{"formula": "GaN", "case": "Li interstitial neighboring a Ca dopant on a Ga site (Li_i–Ca_Ga), charge +1, spin 1/2, about Cs symmetry, nucleus: Ga with 4 N at 1.91 to 2.00 Å, 2.0 Å from the atom with the most spin", "xc": "DD-PBE0 on HSE06 geometries", "⁶⁹Ga quadrupole coupling constant [MHz]": 28.7, "local spin population from Voronoi analysis [electrons]": -0.004}